Computed values

1. SiC [P63mc], slip by [0001] on (10-10), between atomic planes 1.78 Å apart: HSE06 on r2SCAN geometries (remark: not checked against measurements) unstable stacking fault energy (relaxed only along the normal) 4913 mJ/m²
2. non-crystalline In–Ga–Zn oxide with [In]:[Ga]:[Zn] = 1:3:6, O atom (neighbours Ga at 1.76 Å (which has 3 O), In at 2.08 Å (5 O), Zn at 2.11 Å (4 O); 3.23 Å from the defect) at an O vacancy (charge +2; the missing O was bonded to 2 Ga and 2 Zn; nearest metals Zn at 2.4 Å, Ga at 2.4 Å, Zn at 2.5 Å, Ga at 3.0 Å and Zn at 3.1 Å): r2SCAN (remark: such values missed their lab check; a learned potential made the glass) quadrupole coupling C_Q of ¹⁷O 4.38 MHz, field-gradient asymmetry η 0.72
3. bare (0001) face of ruthenium, reaction RuO4 → RuO3* + O* at a full inhibitor layer of 3-hexyne (bound by hexyne → C6H9* + ½ H2; 3.2 per nm²), slab cell with a surface area of 1.57 nm²: rev-vdW-DF2//r2SCAN+rVV10 (remark: not checked against measurements; from a constrained structure, not a true saddle; its electronic state is in doubt; the top may be a constrained point on the way into the layer) transition-state energy (relative to the separated reactants) -0.58 eV, shift of the transition-state energy by the inhibitor (inhibited less uninhibited surface, each at its best site) 3.96 eV
4. pair of neutral Ti and Ga atoms in vacuum, zero of energy at infinitely separated atoms, lowest electronic state obtained: scalar-relativistic MP2 (remark: not checked against measurements) interaction energy (0.25 Å apart) 7476.7 eV, interaction energy (0.3 Å apart) 4836.6 eV, interaction energy (0.35 Å apart) 3309.6 eV, interaction energy (0.4 Å apart) 2366.6 eV, interaction energy (0.45 Å apart) 1675.1 eV, interaction energy (0.5 Å apart) 1183.1 eV
5. thermal ALD of CoAl on Al/Co-terminated CoAl(110) from Co(acac)3, then Al(CH3CH(CH2)CH3)3, doses: 10 Pa for 2 s then 100 Pa for 10 s, with 5 s purges, acac: acetylacetonate: a mean-field microkinetic model on optB88-vdW//rev-vdW-DF2 (worse than guessing on published processes) (remark: this model missed its lab check; the model has no sink for the precursor's carbon, so any that stays limits growth; no growth of CoAl, with solid C favoured; that may be false, as this functional puts deposition too far uphill) net Al growth per cycle (100 °C) 0.00 atoms/nm², net Co growth per cycle (100 °C) 0.00 atoms/nm²
6. gaseous Mo(MeCp), name: (methylcyclopentadienyl)molybdenum: ωB97X-D3(BJ) Hirshfeld charge on the Mo atom 0.18 e, Hirshfeld charge on the methylcyclopentadienyl ligand -0.18 e, Hirshfeld spin population on the Mo atom 4.63, Hirshfeld spin population on the methylcyclopentadienyl ligand 0.37
7. gas-phase reaction Si(NHiPr)(OMe)3 → SiH(OMe)3 + HN=CMe2: ωB97M(2)//PBE0-D3(BJ) (remark: not checked against measurements) activation enthalpy at 298 K (one step) 303.3 kJ/mol
8. the aqueous cleavage of the Si-O bond of Si(OH)2F-OSiH3 (a cluster model of SiO2) by water (helped by H3PO4), 3 further explicit waters, etchant at 1 mol/L, associative path: PBE0-D3(BJ)/SMD//B3LYP-D4 (remark: this method missed its lab check; a structure keeps a stray imaginary mode) Gibbs energy of the third intermediate relative to the separated reactants (adduct, 25 °C) 44.4 kJ/mol
9. W(110) with 0.9 F per nm² on its terrace, etch step *WF2 + *F → WF3(g) (the W is an adatom, and takes F from the terrace), 1.13 nm² cell: RPBE//r2SCAN+rVV10 (remark: not checked against measurements; a higher saddle may lie on the way) activation barrier 0.46 eV, reverse barrier (from the adsorbed products) 0.60 eV
10. atomic Si adsorbed on Si-terminated C54-TiSi2(111) precovered with 8.8 Si per nm², lateral cell area: 1.36 nm²: r2SCAN+rVV10//rev-vdW-DF2 (remark: the same calculation in rev-vdW-DF2 missed its lab check on clean surfaces) formation energy (against SiH4(g) and H2(g)) 0.58 eV
11. bare (110) face of RuAl, C atom (in C14H17Ru; bonded to 3 C and Ru; one of 2 alike) of reacted Ru(EtCp)2 (split into C14H17Ru (on Al and Ru) and H (on Ru)), adsorbate coverage of 1.00 per nm²: RPBE ΔSCF on r2SCAN+rVV10 geometries (remark: not checked against measurements; other products may be lower) core-level C 1s binding-energy shift (relative to C bonded to 3 C and Ru in gaseous Ru(EtCp)2, after adding the adsorbate-free surface's work function) -0.63 eV
12. a-Al2O3 (7.2 OH/nm²), Cl atom (bonded to Si) of intact adsorbed Si(nPr)Cl3, adsorbate coverage of 0.90 per nm²: HSE06 ΔSCF on r2SCAN+rVV10 geometries (remark: not checked against measurements; one small patch, and a learned potential made the glass; the surface is metastable, as it has a lower form; at best metastable, as a reacted form is lower; a bond of the surface opens) core-level Cl 2p3/2 binding-energy shift (relative to Cl bonded to Si in gaseous Si(nPr)Cl3) -1.25 eV
13. reactant adduct in the vapor-phase ligand-exchange step Ti(CH3)Cl3 + AlH3 → TiHCl3 + AlH2(CH3), multiplicity: singlet: r2SCAN-D4//ωB97X-D3(BJ) (remark: not checked against measurements) enthalpy at 298 K relative to the separated reactants -84.5 kJ/mol
14. W(001)/o-Hf0.5Zr0.5O2/W(001) capacitor with an excess of 6.0 O/nm², O atom (bonded to 1 W at 1.85 Å and 1 Hf at 1.96 Å with an angle of 126°; 1.5 Å into the orthorhombic Hf0.5Zr0.5O2 from the electrode's outer plane that the polarization points away from) in a stack: PBEsol ΔSCF on r2SCAN geometries (remark: atoms' shifts narrowly missed their lab check; one small model of the interface; the stack has a lower, rebuilt form; the shift's zero is unsure by a few tenths of an eV) core-level O 1s binding-energy shift (relative to the mean line 3 to 5.5 Å from the metal in the orthorhombic Hf0.5Zr0.5O2) -0.53 eV, initial-state part of the O 1s shift (relative to the mean line 3 to 5.5 Å from the metal in the orthorhombic Hf0.5Zr0.5O2) 0.03 eV, final-state (screening) part of the O 1s shift (relative to the mean line 3 to 5.5 Å from the metal in the orthorhombic Hf0.5Zr0.5O2) -0.56 eV
15. amorphous InGaZnO4, O atom (bonded to 2 In and 2 Ga; 2.86 Å from the defect) (the lower in coupling of 2 such) at an O vacancy holding one H (charge -1; as H on metal; the missing O was bonded to 3 In and 1 Zn; nearest metals Zn at 1.5 Å, Zn at 1.7 Å, Zn at 1.8 Å, Zn at 2.4 Å and Zn at 3.2 Å): r2SCAN (remark: such values missed their lab check; a learned potential made the glass; metals trap two of the electrons, and in HSE06 such forms are almost never as stable as charge +1; includes a lasting rearrangement of the glass) quadrupole coupling C_Q of ¹⁷O -3.08 MHz, field-gradient asymmetry η 0.84
16. Si, B_Si-C_i associate, charge -1, atom: C with 1 B at 1.48 Å and 2 Si at 1.83 Å, part of the defect: r2SCAN ΔSCF (remark: such values missed their lab check; one k-point can split like atoms by about 0.3 eV) core-level C 1s binding-energy shift (relative to C on Si's site at charge 0) -2.76 eV, initial-state part of the C 1s shift (relative to C on Si's site at charge 0) -2.54 eV, final-state (screening) part of the C 1s shift (relative to C on Si's site at charge 0) -0.22 eV
17. a-In-Ga-O (cation ratio In:Ga = 1:5), Ga atom (neighbours O at 1.81, 1.84, 2.01 and 2.04 Å; nearest metal Ga at 2.82 Å; 3.49 Å from the defect) at an O vacancy (charge +1; the missing O was bonded to 3 Ga; nearest metals Ga at 1.5 Å, Ga at 1.9 Å, Ga at 2.1 Å, Ga at 3.2 Å and Ga at 3.5 Å): r2SCAN (remark: a learned potential made the glass; this form is never the stable one in HSE06) net s spin on the atom (in its PAW sphere) 0.005 electrons, net p spin on the atom (in its PAW sphere) 0.007 electrons, net d spin on the atom (in its PAW sphere) 0.002 electrons
18. bare Mo(110) vs. methylated amorphous SiO2 standing in for SiOCH, σ(Si-CH3) = 2.8 nm⁻², σ(OH) = 1.4 nm⁻², initial uptake of MoCl5 with no inhibitor, p_precursor = 10 Pa: transition-state theory on optB88-vdW//r2SCAN+rVV10 (no better than guessing on published processes) (remark: r2SCAN+rVV10 missed its lab check on sticking probabilities; first steps on ideal surfaces, not a film's selectivity; one patch of a glass that a learned potential made; the slab may have a lower form; this approach missed its lab check on selectivity; uptake on Mo(110) may be too high) log10 of the uptake rate on Mo(110) over that on SiOCH (250 °C) 2.3, log10 of the uptake rate on Mo(110) over that on SiOCH (400 °C) 2.9, log10 of the uptake rate on Mo(110) over that on SiOCH (550 °C) 3.2
19. polar orthorhombic (Pca21) Hf0.5Zr0.5O2 with Sb on 12.5% of the cation sites and compensating vacancies on 3.12% of the O sites, stress-free, one quasi-random Hf14Zr14Sb4O62 cell, uniform polarization reversal with oxygen crossing the cation planes, through Pbcm: HSE06 on r2SCAN+rVV10 geometries theoretical band gap (at the transition state) 3.4 eV
20. bare NiSi(010), in the setting Pnma, whose b is the shortest axis, C atom (bonded to O and Co, and to Si of the surface) of intact adsorbed CoCp(CO)2, coverage 0.89 per nm²: r2SCAN on r2SCAN+rVV10 geometries (remark: the thin slab distorts; the surface is metastable, as it has a lower form; partly dissociated, with a bond stretched by over 18%; a bond of the surface opens) Bader charge of C (ground state) 0.45 e, Bader charge of C (with the core hole, counting its charge) -0.15 e, adsorbate's gain of Bader electrons with the core hole (which overstates the charge transfer) 0.97
21. gaseous ScH, name: scandium monohydride: B2GP-PLYP-D3(BJ)//ωB97X-D3(BJ) (remark: a ground state's spin is unsure) electronic energy of the triplet relative to the singlet 0.11 eV
22. bare (100) face of TiN, C atom (bonded to 2 H, C and S) of intact adsorbed EtSH, adsorbate coverage of 0.86 per nm²: r2SCAN on r2SCAN+rVV10 geometries (remark: the hole is probably overscreened in this small cell) Bader charge of C (with the core hole, counting its charge) -1.07 e, adsorbate's gain of Bader electrons with the core hole (which overstates the charge transfer) 0.82
23. bare (110) face of molybdenum, reaction MoO2Cl2 → MoO2Cl* + Cl* at a full inhibitor layer of methoxytrimethylsilane (bound by SiMe3(OMe) → SiC4H11O* + ½ H2; 2.6 per nm²), slab cell with a surface area of 1.54 nm²: rev-vdW-DF2//r2SCAN+rVV10 (remark: not checked against measurements; an unconfirmed saddle) transition-state energy (relative to the separated reactants) -4.04 eV, activation barrier (from the adsorbed state) 0.04 eV
24. gas-phase dissociative ionization e⁻ + TiCp2Cl2 → TiCpCl2 + Cp⁺ + 2 e⁻: B2GP-PLYP-D3(BJ)//ωB97X-D3(BJ) (remark: not checked against measurements) thermochemical threshold energy at 0 K 11.04 eV